Calculated properties

ScNbN2 in P63/mmc, (10-10) surface | r2SCAN | work function: 3.19 eV
Zr3SiO8 in I-42m, No. 121 | LDA | electronic permittivity: 5.01 | lowest optical vibration at Γ: 139 cm⁻¹ | highest vibration at Γ, with the longitudinal shift: 917 cm⁻¹ | largest principal Born charge of Zr: 6.24 e | largest principal refractive index: 2.26